First-principles data

DFT (PBEsol) run on Ba₂Fe₂OSe₂F₂ (I4/mmm), (1 0 0)-oriented surface, thickness t = 6.2 Å finished: work function φ = 2.97 eV
vdW-DF3-opt1 run on Ta₃MoGa₂C₂ (P3m1), (112̄0)-oriented surface, thickness t = 7.7 Å finished: work function φ = 4.23 eV
DFT (PBEsol) run on SrMg₄ (I4/m), (1 1 0)-oriented surface, thickness t = 10.2 Å finished: work function φ = 3.69 eV
hybrid DFT (HSE06) run on PtAg₃Zn₄, (110) film, t ≈ 8 Å, outermost Ag atoms replaced with In finished: work function φ = 4.29 eV
DFT (r2SCAN) run on LaZn2GaAl, (100) film, about 10 Å thick ({100} on the underlying tetragonal axes), with Pb for the outermost Al finished: work function φ = 3.86 eV
DFT (PBEsol) run on Hf₂Zr₂CN (Cmmm), (1 0 0)-oriented surface, thickness t = 15.1 Å finished: work function φ = 3.44 eV
TM run on K₂AlF₆, (10-10) film, ~10 Å thick, indexed on the ordered crystal's axes, outermost K replaced by Rb finished: work function φ = 6.93 eV
DFT (r2SCAN) run on Ta₅W₄Ru (P4/mmm), (1 1 0)-oriented surface, thickness t = 9.0 Å finished: work function φ = 4.79 eV
HSE03 run on Zr4TiN5 (I4/m), (110) surface, 5.0 Å film finished: work function φ = 2.50 eV
GAM run on MgHfN₂ (R3̄m), (101̄0)-oriented surface, thickness t = 5.5 Å finished: work function φ = 4.13 eV
vdW-DF-C09 run on Pd₃In (Pm3̄m), (3 1 1)-oriented surface, thickness t = 3.6 Å finished: work function φ = 4.60 eV
hybrid DFT (HSE06) run on BaCaLa (P4/nmm), (1 0 0)-oriented surface, thickness t = 7.8 Å finished: work function φ = 2.57 eV
TM run on Hf₅AlPb₂, (101) film, t ≈ 7 Å, outermost Pb atoms replaced with Bi finished: work function φ = 3.69 eV
SG4 run on Ag3CuAl3 (I4mm), (110) surface, 10.5 Å film (remark: doubtful: the k-mesh, or the interpolation on it, may be too coarse) finished: work function φ = 4.37 eV
DFT (LDA) run on MnBiO₄, (110) film, ~8 Å thick, indexed on the ordered crystal's axes, outermost O replaced by S finished: work function φ = 5.29 eV
DFT (LDA) run on D019 Co₃Pt, (0001)-oriented surface, thickness t = 8.2 Å finished: work function φ = 5.50 eV
r2SCAN+rVV10 run on Ni₆Zn₂Ge (P6̄2m), (101̄0)-oriented surface, thickness t = 11.7 Å finished: work function φ = 4.92 eV
DFT (r2SCAN) run on Fe₅Ir (Cmmm), (0 1 0)-oriented surface, thickness t = 4.3 Å finished: work function φ = 3.50 eV
rVV10 run on HfTaSe₂Te₂ (P2/m), sheet, 1L finished: work function φ = 4.68 eV
DFT (PBEsol) run on Co₂PdNi₂, (10-11) film, ~9 Å thick, indexed on the ordered crystal's axes, outermost Pd replaced by Cu finished: work function φ = 4.74 eV
BEEF-vdW run on LuSn2 (Cmcm), (001) surface, 6.4 Å film finished: work function φ = 4.14 eV
DFT (PBEsol) run on Sc2Pd2Ge3 (Cmcm), (110) surface, 7.8 Å film finished: work function φ = 3.60 eV
DFT (r2SCAN) run on Ta₃Cr, (110) film, t ≈ 9 Å, outermost Cr atoms replaced with Mo finished: work function φ = 4.83 eV
DFT (LDA) run on Zr3C2N, (10-10) film, about 8 Å thick ({211} on the underlying cubic axes), with Si for the outermost C finished: work function φ = 4.47 eV